{"compound": "Au4InSb2Sn", "space_group": "I4/mmm", "method": "r2SCAN+rVV10", "density of states within about 0.4 eV of the Fermi level [states/eV per atom]": 0.444}
{"compound": "Al2LaNiRh", "space_group": "P4/nmm", "method": "MACE-MPA-0 (machine-learned potential)", "shear modulus (Hill average) [GPa]": 28.49, "Young's modulus (Hill average) [GPa]": 76.69, "elastic constant C11 [GPa]": 130.2, "elastic constant C12 [GPa]": 49.57, "elastic constant C13 [GPa]": 68.63, "elastic constant C33 [GPa]": 111.9}
{"compound": "Cu2La2O5", "space_group": "Pbam", "method": "r2SCAN-L", "density of states within about 0.4 eV of the Fermi level [states/eV per atom]": 0.250}
{"compound": "Ca2Ga2O5", "space_group": "Ima2", "system": "Mn substituting for Ca, 1 in 8", "method": "r2SCAN+rVV10", "substitution energy [eV]": 3.40}